Computed values

crystal & symmetry & case & functional & remark & result & measured \\
\hline
TlFeSe2 & C2/m & -2% uniaxial strain along [010] & HSE03 & not the ground state; doubtful: this method may have relaxed the cell to another structure than the given one & density of states within about 0.2 eV of the Fermi energy 0.300 states/eV per atom & - \\
CuNi$_4$Pt$_3$ & I4/mmm & - & HISS & - & density of states within about 0.2 eV of the Fermi energy 0.335 states/eV per atom; electron spin polarization in an energy window around E$_F$ -28.24 %; largest local spin magnetic moment μ$_{spin}$ 0.963 μ_B & - \\
ZrSeTe & P2$_1$/m & at 2 GPa & HSE06+D3(BJ) & - & density of states within about 0.2 eV of the Fermi energy 0.056 states/eV per atom & - \\
PtRuTa$_2$ & Cmmm & +1.6% uniaxial strain along [001], other dimensions held & r2SCAN & - & density of states within about 0.2 eV of the Fermi energy 0.512 states/eV per atom; strain energy 4.253 meV per atom; uniaxial tensile stress (negative in compression) 5.399 GPa & - \\
Sn$_2$NiCuAg$_4$ & Pm & -0.5% uniaxial strain along [100] & r2SCAN & - & density of states within about 0.2 eV of the Fermi energy 0.341 states/eV per atom & - \\
LiTi & P4/nmm & - & WC & - & density of states within about 0.2 eV of the Fermi energy 0.887 states/eV per atom; mean magnitude of the group velocity on the Fermi surface 2.582 10⁵ m/s & - \\
HfScN & P$\bar{6}$m2 & at 10 GPa & LDA & - & density of states within about 0.2 eV of the Fermi energy 0.368 states/eV per atom & - \\
SnAlRu$_3$Y & P$\bar{6}$m2 & - & MGGAC & doubtful & density of states within about 0.2 eV of the Fermi energy 1.052 states/eV per atom & - \\
SnIr & R$\bar{3}$m & - & r2SCAN & - & density of states within about 0.2 eV of the Fermi energy 0.544 states/eV per atom; mean magnitude of the group velocity on the Fermi surface 5.704 10⁵ m/s; Voigt–Reuss–Hill shear modulus 43.47 GPa; polycrystalline Young's modulus (Hill) 120.3 GPa; relative energy E$_{rel}$ (reference: P63/mmc structure) 369.7 meV per atom; Poisson's ratio ν$_H$ in the Hill approximation 0.384 & - \\
Pb$_2$TeSe$_6$ & C2/m & - & SOGGA & - & density of states within about 0.2 eV of the Fermi energy 0.239 states/eV per atom & - \\
Co$_2$RuFeY$_4$ & Pm & - & HSE06 & doubtful: the cells may be in different spin or electronic states, so their differences needn't come from the stated change & density of states within about 0.2 eV of the Fermi energy 0.588 states/eV per atom; electron spin polarization in an energy window around E$_F$ -16.49 %; largest local spin magnetic moment μ$_{spin}$ 3.038 μ_B & - \\
alpha-iron sesquioxide & R$\bar{3}$c & - & PBEsol+SOC & - & density of states within about 0.2 eV of the Fermi energy 1.267 states/eV per atom; largest local spin magnetic moment μ$_{spin}$ 3.229 μ_B; maximum absolute local orbital moment 0.074 μ_B & ordered moment 5 μB (α, corundum, for Fe) \\
Cu$_2$CdMgTe$_4$ & I$\bar{4}$m2 & - & PBEsol & - & density of states within about 0.2 eV of the Fermi energy 0.555 states/eV per atom & - \\
TaW$_2$S$_4$Te$_2$ & P3m1 & - & r2SCAN+D3(BJ) & - & density of states within about 0.2 eV of the Fermi energy 0.327 states/eV per atom & - \\
Ta3Ti2W3 & Immm & +0.8% uniaxial strain along [001] & r2SCAN+SOC & - & density of states within about 0.2 eV of the Fermi energy 0.976 states/eV per atom & - \\
VTi$_3$B$_4$ & Cm & - & TM & - & density of states within about 0.2 eV of the Fermi energy 0.481 states/eV per atom & - \\